compound, case, functional, remark, ground-state partial charge on C from Bader analysis [e], atoms-in-molecules (AIM) charge on C with the core vacancy present and its charge counted [e], Bader electron gain ΔN of the adsorbate in response to core ionization (overestimates the transferred charge), range (max − min) of C 1s shifts over like atoms in the initial-state approximation [eV]
amorphous SiO₂ with a surface OH density of 4.1 nm⁻², "C atom (in C6H16N2Zr; bonded to 2 H, N and C; one of 2 alike) of the adsorbed product of the step O-H* + O-Zr(NEtMe)3* → (O)2Zr(NEtMe)2* + HNEtMe (earlier: Zr(NEtMe)4 binds at O-H and loses NEtMe as HNEtMe), coverage 0.69 per nm²", r²SCAN on r²SCAN+rVV10 geometries, "one small patch, and a learned potential made the glass; the surface is metastable, as it has a lower form; the product may have lower forms", 0.39, -0.74, 0.09, 0.28